First-principles data

| Crystal | Space group | Case | Method | Remark | Result |
|---|---|---|---|---|---|
| reaction Ru(C6H6)(chd)* → Ru(cyclo[CH2CHCHCHCHCH])(C6H6)* + H* on Ru(10-15) precovered with 5.9 O per nm² | - | 1.69 nm² cell, chd: 1,3-cyclohexadiene | harmonic transition-state theory on rev-vdW-DF2 | this method missed its lab check on clean surfaces' barriers; the layer rearranges into a higher form than its reference, and a lower one may exist; an adsorbate's ring lies on the surface, and has nearly left its metal; the barrier may be far too high, as the path may not begin at the reactant's lowest pose; the search may have missed a lower arrangement of the layer; the barrier may be too low, as DFT didn't follow the whole path; may be too fast, as any rise to the separated fragments isn't counted | log₁₀ of the forward rate constant kf (s⁻¹) at 200 °C 9.2; log₁₀ of the forward rate constant kf (s⁻¹) at 300 °C 10.0; log₁₀ of the forward rate constant kf (s⁻¹) at 400 °C 10.6 |
| zinc-blende ZnSe | - | Ti_{Zn} defect, net spin 1 μB at charge +1 and 2 μB at charge 0 | r²SCAN + one-dimensional multiphonon theory with HSE06 coupling | other routes probably dominate; depends on where the coupling is taken; such values missed their lab check badly, and real capture can be far faster | direct multiphonon-emission cross section for conduction-band electron capture at 300 K, q = +1 2.1e-18 cm² |
| monoclinic hafnium(IV) oxide | P2_1/c, monoclinic | nearest-neighbor W_{Hf}–H_{i} pair, net spin 2 μB at charge +1 and 1 μB at charge 0, in a metastable form at charge +1 | hybrid DFT (HSE06) | a lower electronic state was found; the carrier changes its orbital on the way; one vibration describes it poorly; the host also self-traps holes; such barriers missed their lab check, and real ones can be far lower | classical barrier to hole trapping by the defect in charge state 0, from configuration-coordinate curves 0.13 eV; ΔEb for h⁺ capture (Marcus), initial charge state 0 0.06 eV |
| α-cristobalite SiO2(101) surface with 4.9 single silanol groups per nm² | - | band of the Hf-O stretch of OH bonded to Hf and Zr (mixed with the skeletal bend at Zr bonded to three Cl and two O; one mode per cell) at the reacting site after the step Hf-O-H* + ZrCl4 → Hf-O-ZrCl3* + HCl (earlier: HfCl4 binds at O-H and loses Cl as HCl, then H2O replaces the grafted group's Cl with OH, releasing HCl (three times)), 1.6 nm² cell | r²SCAN+rVV10 | not checked against measurements; the product may have lower forms | IIR per cell (E ⊥ surface) 1.3 km/mol |
| gaseous Ca(allyl) | - | name: (allyl)calcium | binary-encounter-Bethe (BEB) theory on G0W0 levels//ωB97X-D3(BJ) | not checked against measurements | total ionisation cross section σ_ion for 8 eV electrons 1.75 Å²; total ionisation cross section σ_ion for 10 eV electrons 3.26 Å²; total ionisation cross section σ_ion for 12 eV electrons 4.45 Å²; total ionisation cross section σ_ion for 15 eV electrons 6.22 Å²; total ionisation cross section σ_ion for 20 eV electrons 8.79 Å²; total ionisation cross section σ_ion for 30 eV electrons 11.8 Å² |
| cleavage of the In–N bond by aqueous OH⁻ in the In(NH2)2(NH3)-NHIn(NH2)2(NH3) cluster model of InN | - | 3 further explicit waters, etchant at 1 mol/L, hydrolysis | PBE0-D3(BJ)/SMD//B3LYP-D4 | this method missed its lab check; the change with temperature is unreliable; the metal has fewer neighbors than in many solids, so may react far more easily than its film; the metal may hold too few waters; ωB97M-V's barriers on metals are below measured ones; forms with a further bridge, which can be much lower, were left out | log10 of the pseudo-first-order Eyring rate constant per bond in s⁻¹ at 80 °C and 1 mol/L etchant 6.6 |
| 4H-SiC | P63mc | F on C's site next to Sc on Si's site, 4H polytype, charge +1, Cs symmetry | DFT (r2SCAN) | - | average distance between the defect F atom and 2 neighboring Si atoms 1.879 Å; net spin magnetic moment 1 Bohr magnetons |
| wurtzite gallium mononitride | - | Ir_{Ga} defect, charge +1, spin 1/2, about Cs symmetry, nucleus: Ga with 4 N at 1.94 to 1.99 Å, 3.25 Å from the atom with the most spin, mean of 2 alike | r²SCAN on HSE06 geometries | - | ⁶⁹Ga quadrupolar coupling constant CQ 12.1 MHz; atomic spin population (Voronoi partitioning) 0.009 electrons |
| bare Ge(100), with buckled dimers (p(2×2)) | - | reaction SiCl4 → SiCl3* + Cl* (dissociative adsorption), 1.28 nm² cell | transition-state theory on RPBE//r²SCAN+rVV10 | r2SCAN+rVV10 missed its lab check on barriers | log10(rate/s⁻¹) per free site from the gas at 1 Torr, 100 °C -11.9; log10(rate/s⁻¹) per free site from the gas at 1 Torr, 200 °C -9.1; log10(rate/s⁻¹) per free site from the gas at 1 Torr, 300 °C -7.2; log10(rate/s⁻¹) per free site from the gas at 1 Torr, 400 °C -5.9 |
| hexagonal lanthanum sesquioxide | P-3m1, trigonal | nearest-neighbor Al_{La}–H_{i} pair, charge +1, atom: Al with 4 O at 1.79 to 1.80 Å, part of the defect | HSE06 ΔSCF on r²SCAN geometries | such values missed their lab check, which had only other elements | Al 2p core-level binding energy shift relative to substitutional Al on the La site in charge state 0 0.01 eV |
| a-InGaZnO (In:Ga:Zn = 2:2:1) | - | O atom (neighbours In at 2.04 Å (which has 5 O), In at 2.09 Å (5 O), Zn at 2.31 Å (6 O), In at 2.37 Å (6 O)), defect-free, quenched sample 6, 1 eV broadening, energy scale calibrated to ZnO's measured peak | r²SCAN with a full core hole | not checked against measurements; a learned potential made the glass | O K-edge XANES peak height (absolute cross section, peak 1 of 4) 0.78 Mb; O K-edge absorption cross section at the 2nd of 4 peaks 0.77 Mb; O K-edge XANES peak cross-section (peak 3 of 4) 0.66 Mb; O K-edge XAS peak cross-section (peak 4 of 4) 0.42 Mb |
| reaction NiCp(NO)* → Ni(NO)* + (Cp)* on Si-terminated NiSi2(111) precovered with 2.6 N(CH3)2 per nm² | - | 1.15 nm² cell | RPBE//rev-vdW-DF2 | - | ETS − E(gas-phase reactant) 1.13 eV; change in transition-state energy from the clean surface, with both energies relative to the gas 1.15 eV |